Simulation summary

tetragonal SrHfO₃ (I4/mcm, no. 140), +1.5% uniaxial strain along [100] / DFT-PBE (remark: without LO-TO splitting) / highest zone-center phonon: 799 cm⁻¹